DFT results

Q: What does DFT-HSE06 give for triclinic C26H32N4O8Zn (P-1, No. 2)?
A: The calculated band gap is 3.35 eV.

Q: What does r2SCAN+rVV10 give for triclinic C14H18N12O8Zn (P-1, No. 2)?
A: The E above hull is 236 meV atom⁻¹, the E_coh per atom is 4.71 eV per atom and the volumetric mass density is 1.78 g/cm³.